Calculated properties

We ran r2SCAN+D4 on a neutral Rb vacancy in vacancy-ordered double perovskite I6Rb2Te (P4/mnc, tetragonal) (36-atom supercell, referenced to the pure elements) (remark: doubtful: it includes the strain energy of another functional's geometry) and found that its energy of formation is 4.54 eV.
We ran HSE06 hybrid DFT on a neutral Hf-on-Zr antisite in AsHfPZr (P-6m2, hexagonal) (32-atom supercell, referenced to the pure elements) (remark: doubtful: it includes the strain energy of another functional's geometry) and found that its energy of formation is 0.33 eV.
When a neutral Bi vacancy in HfZrBi (I4mm) (27-atom cell, from the pure elements) is calculated with PET-MAD-S 1.6 (machine-learned potential), the energy of formation is 2.79 eV.
When a neutral Nb vacancy in a sheet of NbMoSe4 (36-atom cell, from the pure elements) is calculated with DFT (PBEsol), the energy of formation is 5.29 eV.
We ran PET-MAD-S 1.6 (machine-learned potential) on a neutral Ag-on-Cu antisite in AgCu2Ni3Sn2 (P-4m2, tetragonal) (32-atom supercell, referenced to the pure elements) and found that its energy of formation is 0.45 eV.
When a neutral Zn vacancy in Gd2ZnO4 (C2/m) (28-atom cell, from the pure elements) is calculated with SOGGA (remark: doubtful: it includes the strain energy of another functional's geometry), the energy of formation is 4.54 eV.
When a neutral C vacancy in VW3CN3 (P3m1) (32-atom cell, from the pure elements) is calculated with DFT (PBEsol), the energy of formation is 2.04 eV.
When a neutral H vacancy in a sheet of H2Cd2O3 (28-atom cell, from the pure elements) is calculated with r2SCAN meta-GGA, the energy of formation is 2.84 eV.
When a neutral Pt vacancy in Ca2Pt3Rh (R-3m, rhombohedral) (24-atom supercell, referenced to the pure elements) is calculated with r2SCAN meta-GGA, the energy of formation is 2.63 eV.
We ran SCAN on a neutral Ga interstitial in BaGa (P63/mmc) (24-atom cell, Ba-rich) (remark: doubtful: it includes the strain energy of another functional's geometry) and found that its energy of formation is 0.79 eV.
We ran PET-OMat-S (machine-learned potential) on a neutral In vacancy in As2Ga3InN2 (P3m1, trigonal) (32-atom supercell, referenced to the pure elements) and found that its energy of formation is -1.34 eV.
When a neutral S self-interstitial in Nb5S2 (P-1, triclinic) (in the sulfur-rich limit, using a cell of 28 atoms) is calculated with r2SCAN meta-GGA, the energy of formation is -0.43 eV.
When a neutral C vacancy in Ir2Ni4In2C (P4/mmm) (36-atom cell, from the pure elements) is calculated with r2SCAN+rVV10, the energy of formation is 0.56 eV.
We ran HSE06 hybrid DFT on a neutral Y vacancy (next to 3 As and 3 Te) in Y8As3Te4Se (R-3m) (32-atom cell, from the pure elements) (remark: doubtful: it includes the strain energy of another functional's geometry) and found that its energy of formation is 2.26 eV.
We ran r2SCAN meta-GGA on a neutral Co vacancy in CoNi2Rb2S4 (Fmmm, orthorhombic) (36-atom supercell, referenced to the pure elements) and found that its energy of formation is 1.69 eV.
When a neutral Zr-on-Ir antisite in CaIr2Zr (P4/mmm, tetragonal) (32-atom supercell, referenced to the pure elements) is calculated with DFT (PBEsol), the energy of formation is 2.40 eV.
We ran r2SCAN-L on a neutral Ti self-interstitial in AlCuTi6 (P-6m2, hexagonal) (24-atom supercell, referenced to the pure elements) (remark: doubtful: it includes the strain energy of another functional's geometry) and found that its energy of formation is 2.34 eV.
When a neutral Nb-on-Pb antisite in HfNbO6Pb2 (I4mm, tetragonal) (30-atom supercell, referenced to the pure elements) is calculated with MS2 (remark: doubtful: it includes the strain energy of another functional's geometry), the energy of formation is 0.45 eV.
When a neutral S-on-Se antisite (next to 3 Pt) in Sn3PtS6Se2 (P3m1) (36-atom cell, from the pure elements) is calculated with r2SCAN meta-GGA (remark: doubtful: it includes the strain energy of another functional's geometry), the energy of formation is -0.06 eV.
We ran r2SCAN+rVV10 on a neutral Ta vacancy in Al4Co2TaTi (Pmm2, orthorhombic) (32-atom supercell, referenced to the pure elements) and found that its energy of formation is 1.42 eV.
When a neutral Cu vacancy in CaCu6O8 (Fm-3m, cubic) (30-atom supercell, referenced to the pure elements) is calculated with DFT (PBEsol), the energy of formation is 2.53 eV.
When a neutral S vacancy in SSeTe2Zn4 (Pmm2, orthorhombic) (32-atom supercell, referenced to the pure elements) is calculated with DFT (PBEsol), the energy of formation is 3.61 eV.
When a neutral P-on-Cu antisite (next to 10 Cu and 2 P) in Cu8P (I4/mmm, tetragonal) (in the phosphorus-rich limit, using a cell of 27 atoms) is calculated with vdW-DF (remark: doubtful: it includes the strain energy of another functional's geometry), the energy of formation is 1.04 eV.
When a neutral O vacancy (next to 1 Ti) in tetragonal BaTiO3 (P4mm) (30-atom cell, from the pure elements) is calculated with r2SCAN+rVV10 (remark: doubtful: it includes the strain energy of another functional's geometry), the energy of formation is 5.87 eV.